DFT results

Within MACE-MPA-0 (machine-learned potential), hexagonal Ba6 Li1 N2 Na1 (P-6m2, No. 187) (+2% (0001) biaxial strain) is found to have an E(ε) − E(0) of 2.356 meV/atom and an average of the two in-plane principal stresses (tension taken as positive) of 0.421 GPa.
Within PET-MAD-S 1.6 (machine-learned potential), a freestanding sheet of Hf3 S1 Se7 Ti1 (biaxial in-plane strain ε = +2%) is found to have an E(ε) − E(0) of 7.819 meV/atom and a mean in-plane stress (σ_xx + σ_yy)/2 (negative in compression) of 1.505 N/m.
Within PET-OMat-S+D3(BJ) (machine-learned potential), HfSnS2Se2 (P2/m) (+3% biaxial strain in the (100) plane, other dimensions held) is found to have an E(ε) − E(0) of 17.69 meV/atom and an average of the two in-plane principal stresses (tension taken as positive) of 3.720 GPa.
monoclinic K6 Nb1 O16 Ta1 (C2, No. 5) (-2% (001) biaxial strain) was studied in MACE-MPA-0+D3(BJ) (machine-learned potential), where its E(ε) − E(0) equals 2.511 meV/atom and its average of the two in-plane principal stresses (tension taken as positive) equals -1.317 GPa.
rhombohedral Al1 Ga3 O6 (R3, No. 146) (ε_[1-100] = -1.2%, uniaxial) was studied in PBEsol, where its E(ε) − E(0) equals 1.402 meV/atom and its uniaxial stress σ (positive in tension) equals -3.769 GPa.
hexagonal Mo1 S2 Te2 W1 (P-6m2, No. 187) (+1.6% (10-10) biaxial strain) was studied in r2SCAN+rVV10, where its E(ε) − E(0) equals 3.575 meV/atom and its average of the two in-plane principal stresses (tension taken as positive) equals 1.666 GPa.
Within MACE-MPA-0 (machine-learned potential), monoclinic Al1 Mo2 N4 W1 (Cm, No. 8) (+1.5% (001) biaxial strain) is found to have an E(ε) − E(0) of 3.534 meV/atom and an average of the two in-plane principal stresses (tension taken as positive) of 3.209 GPa.
Within PBEsol, orthorhombic Ag6 Sb1 Sn1 (Pmm2, No. 25) (+3% (001) biaxial strain) (remark: doubtful) is found to have an E(ε) − E(0) of 11.72 meV/atom.